At the r²SCAN level, Cu on a lattice site in diamond-cubic germanium (at the measured lattice, charge -3, atom: Ge with 1 Cu at 2.28 Å and 3 Ge at 2.45 to 2.46 Å, 2.3 Å from the defect) shows a ground-state partial charge on germanium from Bader analysis of 0.05 e and a Δq_Bader(Ge) relative to the pristine bulk of 0.05 e.